crystal; space group; theory; mixing energy relative to Ga3Al2BAs6 and In3Al2BAs6 in the Cm structure [meV/atom]
monoclinic InGa2Al2BAs6; Cm; hybrid DFT (HSE06); 3.975